Calculated properties

Task: estimate the rVV10 result for the neutral iodine vacancy in HfTeHI in #160 (28-atom cell) (remark: doubtful: the moment doesn't fit the electron count, so bands are partly filled on this k-mesh).
Answer: total spin magnetic moment of the cell 0.847 Bohr magnetons and maximum site-projected spin moment 0.044 Bohr magnetons

Q: What does r2SCAN+D3(BJ)-ATM give for the neutral gallium vacancy (next to 1 Ga, 2 S and 1 Se) in a sheet of ordered GaSe0.5S0.5 (32-atom cell)?
A: The total spin magnetic moment of the cell is 1 Bohr magnetons and the maximum site-projected spin moment is 0.127 Bohr magnetons.

Q: What does TASK give for the neutral chlorine vacancy (4-fold site) in KMgCl3 in #127 (40-atom cell)?
A: The total spin magnetic moment of the cell is 1 Bohr magnetons and the maximum site-projected spin moment is 0.036 Bohr magnetons.

Task: estimate the r²SCAN result for a substitutional antimony impurity at the tellurium site (site 1 of 2) in Mg3Zn3Se4Te2 in #156 (1 in 6) (remark: doubtful: the moment doesn't fit the electron count, so bands are partly filled on this k-mesh).
Answer: total spin magnetic moment of the cell 0.556 Bohr magnetons and maximum site-projected spin moment 0.120 Bohr magnetons

Q: What does GGA-PBEsol give for Hg substituting for In in Gd3InO6 in Cmc21 (1 in 4)?
A: The total spin magnetic moment of the cell is 83 Bohr magnetons and the maximum site-projected spin moment is 6.850 Bohr magnetons.

Q: What does r2SCAN+rVV10 give for the neutral tellurium vacancy in KCrSeTe in #160 (28-atom cell)?
A: The total spin magnetic moment of the cell is 23 Bohr magnetons and the maximum site-projected spin moment is 3.544 Bohr magnetons.

Q: What does GGA-PBEsol give for a substitutional chromium impurity at the copper site (next to 4 Al and 4 Cu) in beta1-Cu3Al (1 in 24) (remark: doubtful)?
A: The total spin magnetic moment of the cell is 2.707 Bohr magnetons.

Task: estimate the PBEsol+SOC result for a substitutional sulfur impurity at the chlorine site in CsVCl6 in #216 (1 in 24).
Answer: total spin magnetic moment of the cell 0.990 Bohr magnetons, maximum site-projected spin moment 0.269 Bohr magnetons and magnitude of the largest atomic orbital magnetic moment 0.020 Bohr magnetons

Task: estimate the GGA-PBEsol result for a substitutional nickel impurity at the copper site (site 2 of 2) in kesterite-type Cu2ZnGeS4 (12.5% Ni).
Answer: total spin magnetic moment of the cell 1 Bohr magnetons and maximum site-projected spin moment 0.605 Bohr magnetons

Q: What does r²SCAN give for a neutral In vacancy (site 2 of 2) in ScInO3 in R3 (40-atom cell)?
A: The total spin magnetic moment of the cell is 3 Bohr magnetons and the maximum site-projected spin moment is 0.753 Bohr magnetons.

Q: What does DFT-LDA give for a substitutional arsenic impurity at the selenium site (next to 4 Zn) in MgZn2SSe2 in #44 (1 in 10)?
A: The total spin magnetic moment of the cell is 0.926 Bohr magnetons and the maximum site-projected spin moment is 0.346 Bohr magnetons.

Q: What does r²SCAN give for a substitutional barium impurity at the rubidium site in Rb2MnBr4 in #139 (1 in 8) (remark: doubtful)?
A: The total spin magnetic moment of the cell is 0.054 Bohr magnetons and the maximum site-projected spin moment is 4.380 Bohr magnetons.

Task: estimate the TASK result for a neutral platinum-on-sulfur antisite defect (next to 3 Mn) in Mn3PtS8 in #166 (24-atom cell).
Answer: total spin magnetic moment of the cell 18 Bohr magnetons and maximum site-projected spin moment 3.603 Bohr magnetons

Q: What does r2SCAN+D3(BJ)-ATM give for a substitutional copper impurity at the mercury site in CsLiHgSe2 in #67 (1 in 6)?
A: The total spin magnetic moment of the cell is 1 Bohr magnetons and the maximum site-projected spin moment is 0.231 Bohr magnetons.

Task: estimate the GGA-PBEsol result for a substitutional lutetium impurity at the hafnium site in NaBiHf2O6 in #12 (1 in 6).
Answer: total spin magnetic moment of the cell 1 Bohr magnetons and maximum site-projected spin moment 0.234 Bohr magnetons

Task: estimate the DFT-LDA result for a substitutional phosphorus impurity at the oxygen site in B1 ZnO (1 in 27).
Answer: total spin magnetic moment of the cell 0.940 Bohr magnetons and maximum site-projected spin moment 0.359 Bohr magnetons

Task: estimate the HSE result for Al substituting for Fe in Sc2FeS4 in I41/amd (1 in 4).
Answer: total spin magnetic moment of the cell 11.92 Bohr magnetons and maximum site-projected spin moment 3.492 Bohr magnetons

Task: estimate the r2SCAN+rVV10 result for a substitutional scandium impurity at the tungsten site (next to 6 S) in ordered W0.5Mo0.5S1.25Te0.75 in #156 (1 in 6) (remark: doubtful).
Answer: total spin magnetic moment of the cell 0.212 Bohr magnetons and maximum site-projected spin moment 0.040 Bohr magnetons

Q: What does r2SCAN+rVV10 give for a substitutional chlorine impurity at the oxygen site in K2RuO2F4 in #12 (1 in 8)?
A: The total spin magnetic moment of the cell is 3 Bohr magnetons.

Q: What does optPBE-vdW give for Pt substituting for Cu in delafossite LaCuO2 in R-3m (1 in 8)?
A: The total spin magnetic moment of the cell is 1.001 Bohr magnetons and the maximum site-projected spin moment is 0.600 Bohr magnetons.

Task: estimate the AM05 result for a substitutional manganese impurity at the silicon site (site 1 of 3) in ordered Si0.5Ge0.5 in #186 (1 in 18) (remark: doubtful: the moment doesn't fit the electron count, so bands are partly filled on this k-mesh).
Answer: total spin magnetic moment of the cell 3.445 Bohr magnetons and maximum site-projected spin moment 3.352 Bohr magnetons

Q: What does r²SCAN give for a substitutional sulfur impurity at the bromine site (2-fold site) in InCdBr3 in #62 (1 in 24)?
A: The total spin magnetic moment of the cell is 1 Bohr magnetons and the maximum site-projected spin moment is 0.260 Bohr magnetons.

Q: What does r2SCAN+rVV10 give for N substituting for O (next to 1 Co) in Sr4TiCoO8 in Cmmm (1 in 16)?
A: The total spin magnetic moment of the cell is 3 Bohr magnetons and the maximum site-projected spin moment is 0.887 Bohr magnetons.

Task: estimate the r²SCAN result for a neutral K vacancy (6-fold site) in K3Cu2O4 in Cmcm (36-atom cell).
Answer: total spin magnetic moment of the cell 2.999 Bohr magnetons and maximum site-projected spin moment 0.586 Bohr magnetons

Q: What does SCAN give for a neutral C-on-S antisite in LiCNS in Pnma (32-atom cell)?
A: The total spin magnetic moment of the cell is 2 Bohr magnetons and the maximum site-projected spin moment is 0.677 Bohr magnetons.

Q: What does r²SCAN give for a substitutional fluorine impurity at the oxygen site (3-fold site) in ordered In0.5Ga0.5MnO3 in #146 (1 in 24)?
A: The total spin magnetic moment of the cell is 33 Bohr magnetons and the maximum site-projected spin moment is 4.175 Bohr magnetons.

Task: estimate the HSE result for a substitutional selenium impurity at the sulfur site in HgFeC4N4S4 in #82 (1 in 8) (remark: doubtful: it relaxed to a cell whose proportions differ from the given one's by over 8%).
Answer: total spin magnetic moment of the cell 8 Bohr magnetons and maximum site-projected spin moment 3.471 Bohr magnetons

Task: estimate the GGA-PBEsol result for a substitutional hydrogen impurity at the oxygen site (site 3 of 4) in Zn3Ta2O8 in #15 (1 in 16).
Answer: total spin magnetic moment of the cell 1 Bohr magnetons and maximum site-projected spin moment 0.163 Bohr magnetons

Q: What does r2SCAN+rVV10 give for a substitutional bromine impurity at the chlorine site (next to 1 Co) in Cs3CoCl5 in #140 (1 in 20)?
A: The total spin magnetic moment of the cell is 12 Bohr magnetons and the maximum site-projected spin moment is 2.559 Bohr magnetons.

Task: estimate the r²SCAN result for Sn substituting for Sb (site 4 of 5) in Ga3Al3PSb5 in Pmm2 (1 in 10) (remark: doubtful).
Answer: total spin magnetic moment of the cell 0.111 Bohr magnetons and maximum site-projected spin moment 0.018 Bohr magnetons

Q: What does N12 give for Bi substituting for Te (next to 6 Li and 3 Na) in NaLiTe in P-62m (1 in 9) (remark: doubtful)?
A: The total spin magnetic moment of the cell is 0.407 Bohr magnetons and the maximum site-projected spin moment is 0.109 Bohr magnetons.

Task: estimate the r²SCAN result for a substitutional niobium impurity at the molybdenum site in γ-Na2MoO4 (1 in 4).
Answer: total spin magnetic moment of the cell 1 Bohr magnetons and maximum site-projected spin moment 0.229 Bohr magnetons